Calculated properties

amorphous form of InGaZnO4, Zn atom (with a share of the trapped electrons; neighbours O at 1.99, 1.99 and 2.19 Å; nearest metal In at 2.55 Å; 1.61 Å from the defect) at an O vacancy holding one H (charge -1; as H on metal; the missing O was bonded to 3 In and 1 Zn; nearest metals Zn at 1.6 Å, In at 1.9 Å, In at 2.4 Å, In at 2.4 Å and Ga at 3.5 Å)
functional: HSE06 ΔSCF on r²SCAN geometries
remark: not checked against measurements; a learned potential made the glass; metals trap two of the electrons, and in HSE06 such forms are almost never as stable as charge +1; without the cell's charged background, about 0.2 eV higher per unit of positive charge
Zn 2p core-level binding energy shift relative to the Zn average in the defect-free film: 0.30 eV